{"compound": "tetragonal Hf4FeBi2 intermetallic", "space_group": "I4/mcm", "system": "(110) facet", "method": "r²SCAN", "surface energy [J/m2]": 0.80}
{"compound": "NiCd4In7Sn4As16", "space_group": "I-4", "system": "(110) surface", "method": "r2SCAN+rVV10", "surface energy [J/m2]": 0.88}
{"compound": "CaSnSe2", "space_group": "R-3m", "system": "(0001) surface", "method": "r²SCAN", "remark": "may be polar", "surface energy [J/m2]": 1.55}
{"compound": "(11-1)-oriented monoclinic Cd4SiSe6 surface", "space_group": "Cc", "method": "r2SCAN+rVV10", "surface energy [J/m2]": 0.45}
{"compound": "(221)-oriented tetragonal titanium boride Ti3B2 surface", "space_group": "P4/mbm", "method": "PBEsol", "surface energy [J/m2]": 2.94}
{"compound": "LaSbO4", "space_group": "P21/c", "system": "(110) surface", "method": "r2SCAN+rVV10", "surface energy [J/m2]": 1.00}
{"compound": "Ti3B3N", "space_group": "Cmcm", "system": "(010) surface", "method": "r²SCAN", "surface energy [J/m2]": 2.10}
{"compound": "(101)-oriented tetragonal Zn2SnSiP4 surface", "space_group": "I-4", "method": "r²SCAN", "surface energy [J/m2]": 0.90}